Simulation summary

crystal; space group; case; method; result
NaLuF4; P1, #1; -; r2SCAN; "density 6.56 g/cm³; cohesive energy 5.44 eV/atom"
MnFeO4; Cmmm, #65; -; r2SCAN; calculated band gap 0.00 eV
LaNi2Ge2; I4/mmm, #139; -; PBE; net magnetic moment 0.00 μB/atom
ZnAl7; Fm-3m; -; PBEsol; calculated band gap 0.00 eV
NbCoB; Pnma, #62; -; r2SCAN; "shear modulus 160 GPa; Young's modulus 400 GPa"
Na2CdSn; P6_3/mmc, #194; -; r2SCAN; "density 4.23 g/cm³; energy above competing phases -69 meV/atom; cohesive energy 1.90 eV/atom; states at Fermi level 0.06 per eV per atom"
URh2B4; Immm; no spin; r2SCAN; "density 10.80 g/cm³; cohesive energy 6.24 eV/atom; states at Fermi level 0.779 per eV per atom"
Cs2SrBrCl3; Pnma, #62; -; r2SCAN; net magnetic moment 0.00 μB/atom
AuInTe2; I-42m, #121; -; HSE06; calculated least direct gap 1.89 eV
Na3TiSb2; Ibam, #72; -; r2SCAN; net magnetic moment 0.00 μB/atom
Bi4TeSe2; R-3m, #166; -; HSE06; calculated band gap 0.00 eV
Sr3CaO4; Pm-3m; -; r2SCAN+rVV10; net magnetic moment 0.00 μB/atom